Compound & Case & Theory & Remark & Result \\
\hline
gas-phase reaction Mo(CO)5 + Si(OH)2(OSiH3)2 → MoH(OSi(OH)(OSiH3)2)(CO)5 & second reactant: a molecular model of a geminal silanol; surface modeled: silica & ωB97M-V//ωB97X-D3(BJ) & not checked against measurements & activation enthalpy at 298 K relative to the separated reactants on the singlet surface 61.3 kJ/mol \\
gas-phase reaction Rh(dmap)3 + H2 → RhH(dmap)2 + Hdmap & dmap: 1-dimethylamino-2-propoxo & r²SCAN-D4//PBE0-D3(BJ) & not checked against measurements; oxidative addition wasn't searched & H$_{TS}$ − ΣH(separated reactants) at 298 K, one step 62.2 kJ/mol \\
gas-phase reaction Hf(CH3O)3Cp + cyclo[OSiH2OSiH2OSiH2] → Hf(OSiH2OSiH2OSiH2OCH3)(CH3O)2Cp & second reactant: a molecular model of a siloxane ring of three Si; surface modeled: silica & r²SCAN-D4//ωB97X-D3(BJ) & not checked against measurements & activation enthalpy at 298 K relative to the separated reactants on the singlet surface -34.2 kJ/mol \\
gas-phase reaction Ti(C5Me5)(NMe2)3 → Ti(C5Me5)H(NMe2)2 + MeN=CH2 & - & PBE0-D3(BJ) & not checked against measurements & single-step barrier height in enthalpy at 298 K 206.2 kJ/mol; single-step entropy of activation, ΔS‡, at 298 K and 1 bar -18 J/(mol K) \\
the gas-phase reaction Ge2H6 + HF → GeH2(GeH3)F + H2 & - & r²SCAN-D4//PBE0-D3(BJ) & not checked against measurements; the barrier from the reactants' complex may be much higher & H$_{TS}$ − ΣH(separated reactants) at 298 K, one step 138.8 kJ/mol \\
vapor-phase conversion of ZnCl$_2$ and SiH$_2$Cl$_2$ into ZnHCl and SiHCl$_3$ by exchange of ligands & - & r²SCAN-D4//ωB97X-D3(BJ) & not checked against measurements & activation enthalpy at 298 K relative to the separated reactants on the singlet surface 72.1 kJ/mol \\
gas-phase reaction Mo(EtCp)(CO)2(NO) + NH3 → Mo(NH2)(CO)2(NO) + EtCpH & - & CCSD(T)//PBE0-D3(BJ) & not checked against measurements; the saddle lies below the separated products; the barrier from the reactants' complex may be much higher & H$_{TS}$ − ΣH(separated reactants) at 298 K, one step 175.4 kJ/mol \\
formation of RhH(Me-amd)(NH$_2$)(CO)$_2$ from Rh(Me-amd)(CO)$_2$ and NH$_3$ by gas-phase oxidative addition & Me-amd: N,N'-dimethylacetamidinate & PW6B95-D3(BJ)//ωB97X-D3(BJ) & the same calculation in ωB97M-V missed its lab check on activation energies & activation enthalpy at 298 K relative to the separated reactants on the singlet surface 182.0 kJ/mol \\